Computed values

| Crystal | Space group | System | Theory | Remark | Result |
|---|---|---|---|---|---|
| β-gallia | C2/m | Zn(i) center, 1×10²⁰ cm⁻³ of defects in the +2 charge state, neglecting phonon-carrier scattering | r2SCAN + T-matrix and Boltzmann transport | this method missed its lab check on dopants that give free carriers; the defect's scattering is probably a little low | ⟨τ_ph-def⁻¹⟩ at 1.5 THz (IFC perturbation only) 5.7 ns⁻¹; ⟨τ_ph-def⁻¹⟩ at 2 THz (IFC perturbation only) 31 ns⁻¹; ⟨τ_ph-def⁻¹⟩ at 3 THz (IFC perturbation only) 160 ns⁻¹; ⟨τ_ph-def⁻¹⟩ at 4 THz (IFC perturbation only) 140 ns⁻¹; ⟨τ_ph-def⁻¹⟩ at 6 THz (IFC perturbation only) 160 ns⁻¹ |
| IGZO | R3m | vanadium incorporated on the indium sublattice, modeled as ordered, q = +2 defects at 1E20/cm³, no phonon scattering by electrons or holes | r2SCAN + T-matrix and Boltzmann transport | this method missed its lab check on dopants that give free carriers; the defect's scattering is probably a little low; the change in the bonds probably reaches beyond the atoms calculated; the real, disordered material conducts heat much less well | ⟨τ_ph-def⁻¹⟩ at 1 THz (IFC perturbation only) 0.99 ns⁻¹; ⟨τ_ph-def⁻¹⟩ at 1.5 THz (IFC perturbation only) 6.6 ns⁻¹ |
| rutile stannic oxide | P42/mnm | As(O) center, defect charge +5, off-center As resembling an interstitial next to a vacancy, scattering by free carriers excluded, 1e20 defects per cm³ | r2SCAN + T-matrix and Boltzmann transport | this method missed its lab check on dopants that give free carriers; the defect's scattering is probably a little low; its structure depends on the supercell's size | ⟨τ_ph-def⁻¹⟩ at 1.5 THz (IFC perturbation only) 17 ns⁻¹; ⟨τ_ph-def⁻¹⟩ at 2 THz (IFC perturbation only) 120 ns⁻¹; ⟨τ_ph-def⁻¹⟩ at 3 THz (IFC perturbation only) 200 ns⁻¹; ⟨τ_ph-def⁻¹⟩ at 4 THz (IFC perturbation only) 200 ns⁻¹; ⟨τ_ph-def⁻¹⟩ at 6 THz (IFC perturbation only) 230 ns⁻¹; ⟨τ_ph-def⁻¹⟩ at 8 THz (IFC perturbation only) 240 ns⁻¹ |